Computed values

Sn-for-Pd substitution in amorphous Pd80Si20 (site-averaged) was studied in r²SCAN (remark: this method missed its lab check; a learned potential made the glass; some hops differ from the host atom's; sites were chosen for an easy hop of the host's atom), where its excess activation energy of vacancy-mediated hopping over Pd's own (hop barrier difference less vacancy binding) equals -0.44 eV.